Simulation summary

formula & symmetry & theory & result \\
\hline
tetragonal KTiF$_2$Br$_2$ & P4/mmm & PBEsol+DMFT & maximum dynamically screened moment of a d shell in the paramagnetic state 0.983 Bohr magnetons; largest instantaneous d-electron local moment 1.269 Bohr magnetons \\
orthorhombic palladium boride (Pd$_2$B) & Pnnm & LDA & D(E) averaged from about 0.2 eV below to about 0.2 eV above E$_F$ 0.277 states/eV per atom \\